compound  space group  system  method  remark  result
monoclinic MnTaSe₅  P2₁/m, monoclinic  uniaxial ε_[010] = +1.5%, ε⊥ = 0  HSE06  not the ground state  net magnetic moment 0.56 μB per atom
Ge2SeTe  Cm  -1.5% biaxial strain in the (001) plane  HSE06  -  theoretical band gap 0.66 eV
Cs3K2AgSb2  R-3m  -3.6% biaxial strain in the (10-10) plane, other dimensions held  r2SCAN  -  mean electron effective mass 0.63 electron masses
orthorhombic VZrHf₂N₄  Pmmm, orthorhombic  -  PBEsol  -  formation energy -1.74 eV per atom